First-principles data

r2SCAN run on Sn3TiZr12O32 (I-43m) finished: density = 6.23 g cm⁻³, energy relative to competing phases = 41 meV/atom, cohesive energy E_c = 6.94 eV atom⁻¹
r2SCAN run on antiperovskite Ni3MgC finished: density = 6.52 g cm⁻³, energy relative to competing phases = 55 meV/atom, cohesive energy E_c = 4.75 eV atom⁻¹, electronic density of states at the Fermi level N(E_F) = 0.96 per eV per atom
r2SCAN+U run on Sr12MgCo5Si12O42 (P1) finished: density = 3.95 g cm⁻³, energy relative to competing phases = 0 meV/atom
r2SCAN run on Cu2HfGe (P63/mmc) finished: density = 10.56 g cm⁻³, cohesive energy E_c = 4.79 eV atom⁻¹, electronic density of states at the Fermi level N(E_F) = 0.15 per eV per atom